* Ag1 Hf1 Sc1 Se4 (Imma): PBEsol0 computed energy band gap 1.72 eV
* MnRhNiAl (Pmmm), on the lattice of MnRhNiGa: HSE06 computed energy band gap 0.00 eV